First-principles data

* triclinic SbI2Cl in P-1, no. 2, start: r²SCAN, carriers: both: G₀W₀@r2SCAN, with spin-orbit coupling where it matters, averaged at 300 K, over all directions mean effective mass of conduction electrons from one-shot GW 1.08 mₑ, average hole effective mass (G0W0) 1.33 mₑ
* ZrOSe in P4/nmm, start: r²SCAN, carriers: electrons: G₀W₀@r2SCAN, with spin-orbit coupling where it matters, averaged at 300 K, over all directions mean effective mass of conduction electrons from one-shot GW 0.46 mₑ
* orthorhombic Bi2Se3 in Pnma, no. 62, start: r²SCAN, carriers: electrons: G₀W₀@r2SCAN, with spin-orbit coupling where it matters, averaged at 300 K, over all directions mean effective mass of conduction electrons from one-shot GW 0.46 mₑ